1. tetragonal Hf4Rh3Zn (100) in I4/mmm, 11.6-Å-thick slab: vdW-DF3-opt2 (remark: doubtful: it includes the strain energy of another functional's geometry) γ_surf 1.77 J m-2
2. In3GaPAs3 in P1, Ge substituting for As (next to 4 In), 1 in 12: DFT-r2SCAN substitution energy E_sub 1.58 eV
3. cubic HfIrCoIn (110) in F-43m, 4.5-Å-thick slab: DFT-PBEsol largest on-site spin moment 0.000 Bohr magnetons
4. hexagonal Ta4GaC3 in P63/mmc, nitrogen substitutional on carbon (site 1 of 2), 5.56% N substitution: DFT-r2SCAN cell length a 3.137 Å, unit cell dimension c 23.81 Å, average nearest-neighbor distance at the 6-coordinate dopant site 2.287 Å, lattice volume change on a per-atom basis -0.004 %
5. monoclinic Hf2Ta2C3 in C2/m: PET-OMAD-S (machine-learned potential) incompressibility 221 GPa
6. infinite-layer SrCuO2, rhodium substitutional on strontium, 1 out of 8: r2SCAN+D3(BJ) density of states within about 0.4 eV of the Fermi energy 0.214 states/eV per atom
7. trigonal GeSi11 in P31m: r2SCAN+SOC calculated widest band gap in the vicinity of the Fermi level 0.578 eV, calculated energy separation between the highest filled and lowest empty states 0.578 eV
8. padmaite (PdBiSe), (001) facet, 12.8-Å-thick slab: r2SCAN+SOC (remark: doubtful: it includes the strain energy of another functional's geometry) γ_surf 0.47 J m-2
9. Sc4PdNi2Zn in R-3m, (10-10) surface, 5.2 Å film: DFT-HSE06 density of states within about 0.2 eV of the Fermi energy 0.638 states/eV per atom
10. monoclinic VPtSe3Te in Pm, 2D slab, layer count 1: DFT (LDA) density of states within about 0.2 eV of the Fermi energy 0.441 states/eV per atom, spin polarisation near the Fermi level 59.37 %, largest on-site spin moment 0.915 Bohr magnetons
11. rhombohedral Hf5ZrVN7 in R3m: SevenNet-0 (machine-learned potential) (remark: not the ground state) incompressibility 267 GPa
12. orthorhombic GeSi15 in Pmm2, neutral silicon self-interstitial, supercell of 32 atoms: DFT-PBEsol calculated widest band gap in the vicinity of the Fermi level 0.334 eV, calculated energy separation between the highest filled and lowest empty states 0.000 eV
13. Sr3Mn2FeO9 in P3m1, neutral Mn-on-Sr antisite (site 3 of 3), 45-atom cell: DFT-r2SCAN density of states within about 0.4 eV of the Fermi energy 0.149 states/eV per atom, spin polarisation near the Fermi level 65.54 %, net spin magnetisation per cell 17 Bohr magnetons, largest on-site spin moment 3.640 Bohr magnetons
14. monoclinic Pt2S2SeTe in P21/m, bromine substitutional on sulfur (site 1 of 2), 1 out of 8: HSE06+D3(BJ) (remark: doubtful: it includes the strain energy of another functional's geometry) substitution energy E_sub 0.79 eV
15. rhombohedral Mg8Ag6Sn (11-20) in R-3, 8.0-Å-thick slab: optPBE-vdW (remark: doubtful) density of states within about 0.2 eV of the Fermi energy 0.358 states/eV per atom
16. hexagonal Mg4IrPtIn2 in P-6m2: DFT-HSE06 calculated bandgap energy 0.00 eV
17. tetragonal Ta3Si (110) in I-4, 14.4-Å-thick slab: DFT (LDA) density of states within about 0.2 eV of the Fermi energy 0.787 states/eV per atom
18. monoclinic Fe4PtPd in P2/m: DFT-PBEsol spin polarisation near the Fermi level -45.24 %, largest on-site spin moment 2.707 Bohr magnetons
19. Al5P2Sb3 in I-4m2, neutral Al vacancy (site 2 of 3), 50-atom cell: DFT-HSE06 calculated widest band gap in the vicinity of the Fermi level 0.457 eV, calculated energy separation between the highest filled and lowest empty states 0.000 eV, net spin magnetisation per cell 1 Bohr magnetons, largest on-site spin moment 0.121 Bohr magnetons
20. orthorhombic Ba2MnSi3 in Fmmm: SevenNet-0 (machine-learned potential) incompressibility 44 GPa
21. tetragonal Cd2Hg2ZnSe5 in I-4m2: SG4 arithmetic mean of the Voigt and Reuss shear moduli 15.73 GPa, Hill Young's modulus E_H 42.98 GPa, elastic tensor component C11 78.39 GPa, elastic tensor component C12 33.33 GPa, elastic tensor component C13 47.78 GPa
22. rhombohedral InGa6As7 in R3, carbon substitutional on arsenic (site 2 of 3), 1 out of 14: DFT (LDA) (remark: doubtful: it includes the strain energy of another functional's geometry) substitution energy E_sub 2.66 eV
23. monoclinic MnPd5 in C2/m: DFT-PBEsol (remark: not the ground state) density of states within about 0.4 eV of the Fermi energy 1.181 states/eV per atom, spin polarisation near the Fermi level 20.56 %, arithmetic mean of the Voigt and Reuss shear moduli 59.94 GPa, Hill Young's modulus E_H 162.4 GPa, highest phonon frequency at q = 0 for the cell used in the calculation 233.4 cm⁻¹, largest on-site spin moment 3.957 Bohr magnetons
24. SrAu2Zn2 in P4/nmm, (100) surface, 4.5 Å film: DFT-PBEsol work function φ 3.69 eV
25. LaPbO in P4/nmm: rev-vdW-DF2 (remark: doubtful) density of states within about 0.4 eV of the Fermi energy 0.281 states/eV per atom
26. cubic CrRu in Pm-3m: DFT-r2SCAN calculated bandgap energy 0.00 eV
27. monoclinic Ca3EuBi2Sb4 in Cm: DFT-HSE06 calculated bandgap energy 0.00 eV
28. Mg2Si in Fm-3m, In substituting for Mg, 1 in 16: DFT-PBEsol (remark: doubtful) substitution energy E_sub 0.65 eV
29. orthorhombic Mg2Pd3Cu3 in Pmmm, neutral magnesium on the copper site (next to 4 Cu, 4 Mg and 4 Pd), 32-site supercell, all Δμ = 0 relative to the elemental phases: DFT-HSE06 (remark: doubtful: it includes the strain energy of another functional's geometry) formation enthalpy -0.11 eV
30. double perovskite Sr2AlTaO6 in Fm-3m, In substituting for Al, 1 in 4: BEEF-vdW (remark: doubtful: it includes the strain energy of another functional's geometry) substitution energy E_sub 4.85 eV
31. hexagonal Mg6In2Ga (10-10) in P-62m, 20.8-Å-thick slab: DFT-PBEsol γ_surf 0.70 J m-2
32. ZrTi4VN6 in P1, neutral V-on-Ti antisite (site 4 of 4), 36-atom cell: DFT-r2SCAN average nearest-neighbor outward relaxation at the defect site 0.017 Å, maximum host-atom displacement 0.220 Å